Compound & Space group & Case & Theory & Result \\
\hline
triclinic N7 Ti3 Zr4 & #2 & neutral Zr-on-Ti antisite defect (ZrTi) (site 1 of 2), 28-atom cell & rMS-RPBEl & density of states within about 0.4 eV of the Fermi energy 0.365 states/eV per atom \\
B2 PdCu & - & Ta substitutional on Cu (TaCu), 1 in 16 & r2SCAN & density of states within about 0.4 eV of the Fermi energy 0.384 states/eV per atom \\
tetragonal Al1 V3 & #123 & - & r2SCAN+rVV10 & density of states within about 0.4 eV of the Fermi energy 0.802 states/eV per atom \\
tetragonal Fe1 Ni9 Pt2 & #123 & Ag substitutional on Pt (AgPt), 1 in 8 & PBEsol & density of states within about 0.4 eV of the Fermi energy 1.246 states/eV per atom; spin polarization near the Fermi level -50.20 %; M$_{tot}$ per cell 36.69 μ_B; largest single-site spin moment (m$_{max}$) 2.871 μ_B \\
TiCr2 & Fd-3m & Rh substituting for Ti, 1 in 8 & PBEsol & density of states within about 0.4 eV of the Fermi energy 0.883 states/eV per atom \\
Au & Im-3m & Al substituting for Au, 1 in 32 & HSE06 & density of states within about 0.4 eV of the Fermi energy 0.246 states/eV per atom \\
tetragonal Ga1 Pd1 Zr2 & #123 & Al substitutional on Ga (AlGa), 12.5% Al & r2SCAN-L & density of states within about 0.4 eV of the Fermi energy 0.781 states/eV per atom \\
orthorhombic Ni3 Pt13 & #38 & Co substitutional on Ni (CoNi) (next to 2 Ni and 10 Pt), 1 in 6 & BEEF-vdW & density of states within about 0.4 eV of the Fermi energy 1.381 states/eV per atom; spin polarization near the Fermi level -27.99 %; M$_{tot}$ per cell 13.6 μ_B; largest single-site spin moment (m$_{max}$) 2.090 μ_B \\
trigonal Li1 Na1 Ni1 O2 & #156 & - & PBEsol & density of states within about 0.4 eV of the Fermi energy 0.411 states/eV per atom; spin polarization near the Fermi level -83.60 %; largest single-site spin moment (m$_{max}$) 1.456 μ_B \\
triclinic Al11 Co7 Ge1 & #1 & close pair & PBEsol & density of states within about 0.4 eV of the Fermi energy 0.532 states/eV per atom; pair binding energy (negative = bound) 0.374 eV \\
orthorhombic As2 Ga2 In1 N1 & #44 & - & LDA & density of states within about 0.4 eV of the Fermi energy 0.102 states/eV per atom \\
Te4 V1 Zr1 & - & neutral Zr-site vacancy (v$_\text{Zr}$) in a sheet, 36-atom cell & PBEsol & density of states within about 0.4 eV of the Fermi energy 0.663 states/eV per atom; spin polarization near the Fermi level 30.76 %; M$_{tot}$ per cell 6.71 μ_B; largest single-site spin moment (m$_{max}$) 1.375 μ_B \\
Nb3Zn & Pm-3n & neutral Zn-on-Nb antisite, 32-atom cell & HSE06 & density of states within about 0.4 eV of the Fermi energy 0.865 states/eV per atom \\
cubic ordered Ba$_{0.75}$Sr$_{0.25}$Au & #229 & - & r2SCAN+SOC & density of states within about 0.4 eV of the Fermi energy 0.701 states/eV per atom \\
rock-salt ZrN & Fm-3m & Ce substituting for Zr, 1 in 16 & optB88-vdW & density of states within about 0.4 eV of the Fermi energy 0.364 states/eV per atom \\
orthorhombic Mo1 Si2 & #62 & Re substitutional on Mo (ReMo), 12.5% Re & r2SCAN+SOC & density of states within about 0.4 eV of the Fermi energy 0.115 states/eV per atom \\